Calculated properties

With DFT (LDA), we obtain for V3S4 (space group C2/m) a net magnetic moment of 0.27 μB per atom.
With DFT (PBEsol), we obtain for a neutral vacancy on the molybdenum sublattice (V$_{\mathrm{Mo}}$) (next to 12 Al) in rhombohedral Mo$_{2}$PtAl$_{9}$ (space group R3, #146) (48-atom cell) a density of states within about 0.4 eV of the Fermi level of 0.448 states/eV per atom.